Simulation summary

P21/c monoclinic phase of ZrO2 with Yb dopants at 18.8% of cation sites and charge-neutralizing O vacancies at 4.69% of sites, fully relaxed, single Zr26Yb6O61 SQS | r2SCAN+rVV10 (remark: the monoclinic phase is strongly distorted) | Z*(Yb), mean 3.84 e | Z*(Zr), mean 5.20 e | Z*(O), mean -2.59 e
P21/c monoclinic phase of Hf0.5Zr0.5O2 with Yb dopants at 12.5% of cation sites and charge-neutralizing O vacancies at 3.12% of sites, fully relaxed, single Hf14Zr14Yb4O62 SQS | r2SCAN+rVV10 | Z*(Yb), mean 3.83 e | Z*(Hf), mean 5.10 e | Z*(Zr), mean 5.17 e | Z*(O), mean -2.57 e
P42/nmc tetragonal ZrO2, Yb on 12.5% of cation sites, compensating O vacancies on 3.12% of O sites, fully relaxed, single Zr28Yb4O62 SQS | r2SCAN+rVV10 | Z*(Yb), mean 3.95 e | Z*(Zr), mean 5.39 e | Z*(O), mean -2.69 e
P42/nmc tetragonal Hf0.5Zr0.5O2, Yb on 6.25% of cation sites, compensating O vacancies on 1.56% of O sites, fully relaxed, single Hf15Zr15Yb2O63 SQS | r2SCAN+rVV10 | Z*(Yb), mean 3.94 e | Z*(Hf), mean 5.28 e | Z*(Zr), mean 5.39 e | Z*(O), mean -2.67 e
P42/nmc tetragonal HfO2, Yb on 12.5% of cation sites, compensating O vacancies on 3.12% of O sites, fully relaxed, single Hf28Yb4O62 SQS | r2SCAN+rVV10 (remark: the tetragonal cell is distorted, and is tetragonal only on average; the cell is held, and may deform if free; the atoms moved further after the cell was relaxed, which leaves some stress; nearer to cubic than to tetragonal) | Z*(Yb), mean 3.94 e | Z*(Hf), mean 5.17 e | Z*(O), mean -2.59 e